the reaction Ni(tmeda)Cl* → Ni(tmeda)* + Cl* on Al-terminated NiAl(100) (tmeda: tetramethylethylenediamine) was studied in rev-vdW-DF2, where its r(Ni···Cl) of the scissile bond in the transition structure equals 3.17 Å, its transition-state imaginary-mode wavenumber with immobile slab atoms, sign dropped equals 68 1/cm, its net charge on the adsorbate at the saddle point (Bader partitioning) equals -2.17 e and its zero-point energy correction to the forward activation energy equals -0.01 eV.
the reaction NiCl2* + SiH3* → NiCl* + SiH3Cl* on Ni/Si-terminated NiSi(010) (axes b < a < c) was studied in rev-vdW-DF2, where its r(Ni···Cl) of the scissile bond in the transition structure equals 3.27 Å, its dTS(Cl-Si), forming bond equals 2.43 Å, its transition-state imaginary-mode wavenumber with immobile slab atoms, sign dropped equals 64 1/cm, its net charge on the adsorbate at the saddle point (Bader partitioning) equals -1.24 e and its zero-point energy correction to the forward activation energy equals -0.02 eV.